DFT results

Formula; Symmetry; Case; Method; Result
trigonal GaIn₃Te₂S₂; P3m1, #156; -; MACE-MPA-0+D3(BJ) (machine-learned potential); "Voigt–Reuss–Hill shear modulus 10.64 GPa; E_Hill 27.89 GPa; elastic constant C11 50.74 GPa; elastic constant C12 19.98 GPa; elastic constant C13 11.61 GPa; elastic constant C33 37.77 GPa"
Al₂SeS; -; freestanding sheet, two layers, parallel, Se over S; PET-OMAD-S+D3(BJ) (machine-learned potential); bilayer binding energy 0.303 J/m^2
trigonal GaIn₃Se₂S₂; P3m1, #156; -; r²SCAN+D3(BJ); hole eff. mass (directional harmonic avg.) 0.324 mₑ
orthorhombic Sn₄SSe₂Te; Pmmm, #47; -; PBEsol; mean atomic volume 26.9 A^3/atom